{"formula": "Cu5ZnO8", "sg": "F-43m", "case": "neutral Zn-on-Cu antisite (6-fold site), 28-atom cell", "xc": "PBEsol+DMFT", "maximum PM-phase persistent d-shell moment [Bohr magnetons]": 1.346, "largest unscreened (instantaneous) d-shell local moment [Bohr magnetons]": 1.580}
{"formula": "ScHfTi2Sb2", "sg": "I4mm", "case": "(100) surface, 9.9 Å film", "xc": "HSE06", "remark": "doubtful: it includes the strain energy of another functional's geometry", "specific surface energy [J m⁻²]": 1.72}
{"formula": "ordered Sr0.5Ca0.5TiO3 (100)", "sg": "I-42m", "case": "8.1 Å thick layer", "xc": "PBEsol", "valence band maximum below the vacuum level [eV]": 6.21}
{"formula": "CaPt4Ge2 (001)", "sg": "P4_2/mnm", "case": "9.8 Å thick layer", "xc": "MACE-MPA-0 (machine-learned potential)", "specific surface energy [J m⁻²]": 1.33}
{"formula": "Ga3B2As5", "sg": "Imm2", "case": "neutral As vacancy defect (Vac_As) (next to 2 B and 2 Ga), cell size N_atoms = 50", "xc": "PBEsol", "remark": "doubtful: it relaxed to a cell whose proportions differ from the given one's by over 8%", "computed HOMO-LUMO gap [eV]": 0.000}
{"formula": "Ge3Si2C", "sg": "P3m1", "xc": "HSE06", "average DOS within approximately ±0.4 eV of the Fermi level [states/eV per atom]": 0.057}
{"formula": "MnNi5 (010)", "sg": "Cmmm", "case": "20.9 Å thick layer", "xc": "HSEsol", "remark": "doubtful: it includes the strain energy of another functional's geometry", "specific surface energy [J m⁻²]": 2.52}
{"formula": "In2Au2Sn", "sg": "P2_1/m", "xc": "r²SCAN", "shortest nearest-neighbor distance [Å]": 2.748}
{"formula": "ordered Sr0.5Ca0.5AuZn (11-20)", "sg": "P-3m1", "case": "11.3 Å thick layer", "xc": "BEEF-vdW", "remark": "doubtful: it includes the strain energy of another functional's geometry", "specific surface energy [J m⁻²]": 0.74}
{"formula": "barium fluosilicate (110)", "sg": "Fm-3m", "case": "12.1 Å thick layer", "xc": "TASK", "valence band maximum below the vacuum level [eV]": 7.93}
{"formula": "CoPt2Cu (11-20)", "sg": "R3m", "case": "8.0 Å thick layer", "xc": "r2SCAN+rVV10", "net spin moment [μ_B/atom]": 0.69}
{"formula": "MnSnF6", "sg": "P-1", "case": "Mg substituting for Mn, 1 in 4", "xc": "PBEsol", "M_tot per cell [Bohr magnetons]": 5, "highest spin magnetic moment among all atomic sites [Bohr magnetons]": 4.292}
{"formula": "VMoN2 (11-20)", "sg": "P-6m2", "case": "8.4 Å thick layer", "xc": "EV93", "computed band gap Eg [eV]": 0.00}
{"formula": "Nb12Fe2PdRu", "sg": "Fm-3", "xc": "revTPSS", "average DOS within approximately ±0.4 eV of the Fermi level [states/eV per atom]": 0.848}
{"formula": "Fe2Al", "sg": "I4/mmm", "xc": "PBEsol", "remark": "doubtful: it relaxed to a cell whose proportions differ from the given one's by over 8%", "average DOS within approximately ±0.2 eV of the Fermi level [states/eV per atom]": 0.981, "average Fermi velocity [10⁵ m/s]": 2.441, "spin polarization around the Fermi energy [%]": 8.65, "modulus of rigidity (Hill average) [GPa]": 77.29, "Young's modulus (Voigt–Reuss–Hill average) [GPa]": 195.8, "elastic constant C11 [GPa]": 176.8}
{"formula": "In4Ga2AlP7", "sg": "R3m", "case": "Cd-on-In substitution (Cd_In) (site 3 of 4), 1 of 12 replaced", "xc": "PET-OMAD-S (machine-learned potential)", "ΔE_sub [eV]": 0.80}